low-density a-InGaZnO4 model with ρ = 4.75 g·cm⁻³, O atom (bonded to 2 In and 1 Ga; 3.47 Å from the defect) at an O vacancy holding one H (charge -1; as H on metal; the missing O was bonded to 3 In; nearest metals In at 1.6 Å, In at 1.9 Å, In at 2.1 Å, Zn at 3.0 Å and Zn at 3.3 Å) | LAK on r2SCAN geometries (remark: such values missed their lab check; a learned potential made the glass; it may ionize in a larger cell; metals trap two of the electrons, and in HSE06 such forms are almost never as stable as charge +1) | electric quadrupole coupling constant C_Q of the O-17 nucleus 4.88 MHz